{"compound": "TaNb", "space_group": "P2_1/m, no. 11", "method": "r2SCAN", "free-carrier plasma frequency [eV]": 7.36, "root-mean-square Fermi velocity [×10⁵ m/s]": 5.36, "λ × ρ0 [×10⁻¹⁶ Ω m²]": 5.23, "lowest plasma frequency ωp [eV]": 6.72, "largest principal value of ωp [eV]": 8.13, "figure of merit ρλ along the optimal transport axis [×10⁻¹⁶ Ω m²]": 4.35}
{"compound": "HfTi3P4", "space_group": "P3m1, no. 156", "method": "r2SCAN", "mean Bader charge on hafnium atoms [e]": 1.75, "mean Bader charge on titanium atoms [e]": 1.52, "mean Bader charge on phosphorus atoms [e]": -1.58}